Simulation summary

Crystal & Symmetry & Method & Result \\
\hline
SiP$_2$S$_6$ & R3 & PBE & theoretical density 2.13 g/cm^3; energy relative to competing phases 75 meV per atom; E$_{coh}$ 3.59 eV/atom \\
OsLaPO & P4/nmm & r2SCAN & theoretical density 8.92 g/cm^3; energy relative to competing phases -98 meV per atom; E$_{coh}$ 6.66 eV/atom; density of states at the Fermi energy 0.18 per eV per atom \\
Mg$_4$O$_3$CN$_2$ & R-3m & r2SCAN & theoretical density 3.17 g/cm^3; energy relative to competing phases 36 meV per atom; E$_{coh}$ 5.31 eV/atom \\
lithium orthoniobate & C2 & r2SCAN & theoretical density 4.03 g/cm^3; energy relative to competing phases 6 meV per atom; E$_{coh}$ 5.44 eV/atom \\
BaCuScTe3 & Cmcm & r2SCAN & theoretical density 5.88 g/cm^3; energy relative to competing phases -23 meV per atom; E$_{coh}$ 4.16 eV/atom \\
ScLu$_2$Se$_4$ & Cmmm & r2SCAN+rVV10 & theoretical density 6.98 g/cm^3; energy relative to competing phases 8 meV per atom; E$_{coh}$ 5.48 eV/atom; density of states at the Fermi energy 0.26 per eV per atom \\
NiGeSi$_2$P$_4$ & I-42m & r2SCAN & theoretical density 3.63 g/cm^3; E$_{coh}$ 4.17 eV/atom \\
ThBeAlC2 & P3m1 & vdW-DF-cx & theoretical density 7.74 g/cm^3; density of states at the Fermi energy 0.32 per eV per atom \\
NbCuCs$_2$Te$_4$ & Fddd & r2SCAN+rVV10 & theoretical density 4.99 g/cm^3; energy relative to competing phases -1 meV per atom; E$_{coh}$ 3.63 eV/atom \\
AlInRhLi & F-43m & r2SCAN & theoretical density 6.85 g/cm^3; energy relative to competing phases 202 meV per atom; E$_{coh}$ 3.82 eV/atom; density of states at the Fermi energy 0.34 per eV per atom \\
yttrium platinum antimonide & P6$_3$mc & r2SCAN & theoretical density 10.00 g/cm^3; energy relative to competing phases 113 meV per atom; E$_{coh}$ 5.36 eV/atom; density of states at the Fermi energy 0.09 per eV per atom \\
CuTi2Se4 & C2/m & r2SCAN+rVV10 & theoretical density 5.87 g/cm^3; energy relative to competing phases 33 meV per atom; E$_{coh}$ 4.62 eV/atom; density of states at the Fermi energy 0.53 per eV per atom \\